First-principles data

When a neutral Sc vacancy (site 1 of 2) in Sc2In3GaN6 (Pm) (24-atom cell) is calculated with r2SCAN+D3(BJ)-ATM, the net spin moment of the cell is 3 μB and the largest spin moment on one atom is 0.521 μB.

When a Mg-for-Pd substitution in L12 Pd$_{3}$V (substituted fraction x = 1/24) is calculated with HSE06 (remark: doubtful), the net spin moment of the cell is 15.37 μB.

When Cr substituting for Ir in IrO2 (P42/mnm) (1 in 8) is calculated with HSEsol (remark: doubtful), the net spin moment of the cell is 0.927 μB and the largest spin moment on one atom is 0.739 μB.

When a Ni-for-Al substitution in Al$_{2}$Ru (I4/mmm) (substituted fraction x = 1/18) is calculated with TM (remark: doubtful), the net spin moment of the cell is 0.107 μB and the largest spin moment on one atom is 0.066 μB.

When an Ir-for-Ta substitution in M'-type TaYO$_{4}$ (substituted fraction x = 1/4) is calculated with r2SCAN, the net spin moment of the cell is 2 μB and the largest spin moment on one atom is 0.900 μB.

We ran r2SCAN on Zn substituting for Ga in CaGaAlS4 (C2/c) (1 in 6) and found that its net spin moment of the cell is 1 μB and its largest spin moment on one atom is 0.152 μB.

We ran HSEsol on Ta substituting for Pu in SrPuO4 (R-3m) (25% Ta) and found that its net spin moment of the cell is 5 μB and its largest spin moment on one atom is 2.076 μB.

When Sb substituting for Ni (site 2 of 2) in La4Ni3O8 (I4/mmm) (1 in 6) is calculated with HSE06 (remark: doubtful), the net spin moment of the cell is 2.778 μB and the largest spin moment on one atom is 1.408 μB.

We ran r2SCAN on Ge substituting for Ga in LaGaOSe2 (Pca21) (1 in 8) and found that its net spin moment of the cell is 1 μB and its largest spin moment on one atom is 0.175 μB.

We ran r2SCAN on a N-for-O substitution (site 3 of 3) in Cr$_{3}$NaO$_{8}$ (C2/m) (substituted fraction x = 1/24) and found that its net spin moment of the cell is 8 μB and its largest spin moment on one atom is 2.369 μB.

We ran r2SCAN+D3(BJ)-ATM on a Zn-for-Ag substitution (site 2 of 4) in VAgO$_{3}$ (P1) (substituted fraction x = 1/8) and found that its net spin moment of the cell is 1 μB and its largest spin moment on one atom is 0.663 μB.

We ran LDA on a neutral H interstitial defect in rhombohedral BN (cell size N$_{atoms}$ = 64) and found that its net spin moment of the cell is 0.926 μB and its largest spin moment on one atom is 0.028 μB.